DFT results

Compound, Symmetry, Case, Functional, Remark, net magnetization [μ_B/atom], measured
SrMgFeF6, "P-31c, no. 163", -, r2SCAN, -, 0.45, -
Na2Li2CrO4, "Cmcm, no. 63", -, r2SCAN, -, 0.22, -
K3CrF7, "P4/mbm, no. 127", FM spin arrangement, PBE, -, 0.18, -
cubic tetranickel nitride, -, -1% (110) biaxial strain, LDA, -, 0.20, -
CoFe3, "P4/mmm, no. 123", -, LDA, -, 2.28, CoFe3 (phase not stated): saturation moment per atom 2.5 μB (approximate peak value of Fe-Co alloys near this composition)
RuBiFe2O6, "R3, no. 146", -, LDA, -, 0.09, -
Li2GaVO4, "C2/m, no. 12", -, PBEsol, -, 0.25, -
rhombohedral BiFeO3, R3c, -0.5% uniaxial strain along [11-20], PBE, not the ground state, 0.78, "BiFeO3 (perovskite): saturation moment per atom 0.01 μB (in a saturating field, 5 K, weak ferromagnetism of canted antiferromagnet, epitaxial film, SQUID magnetometry)"
perovskite thallium manganese fluoride, -, +2.25% strain applied along the [001] axis, TPSS, -, 0.00, -
La2Co3AuSi4, P-4m2, -, LDA, doubtful, 0.18, -
manganese(II) chloride, "P-3m1, no. 164", -, rVV10, not the ground state, 1.67, -
Ti3VO8, C2/m, +3% uniaxial strain along [010], PBEsol, -, 0.08, -
ScAu2FeO4, "C2/m, no. 12", -0.5% (001) biaxial strain, r2SCAN, -, 0.00, -
VCo8Ni3Ga4, R-3m, -, PBE, -, 0.62, -
CuHf, "Pm-3m, no. 221", -, HSE06, doubtful, 0.33, -
MgTi2Co2, P4/mbm, -, PBE, -, 0.00, -
vanadium disulfide, "R3m, no. 160", -, r²SCAN+rVV10, -, 0.31, -
RuCoPtNi, "Pmmm, no. 47", cell parameters taken from FeCoPtNi, PBEsol, -, 0.50, -
VSe, Cmcm, +2.25% shear strain between [010] and [001], RPBE, -, 0.00, -
Sr2RuSnO6, "C2/m, no. 12", "(100) biaxial strain, ε∥ = +2%, ε⊥ = 0", LDA, -, 0.20, -
Fe3Pt5, "Pm, no. 6", cell parameters taken from Fe3Co5, PBEsol, -, 0.51, -
Fe2NiPtB4, Pm, -2% biaxial strain in the (001) plane, PBEsol, -, 0.07, -
TbCuIn, P-62m, -, r2SCAN, "doubtful: the run may have ended in a false, metastable or unconverged electronic or spin state", 2.09, -
PdNi, "Pmmn, no. 59", ferromagnetic (110) planes stacked antiferromagnetically, LDA, -, 0.00, -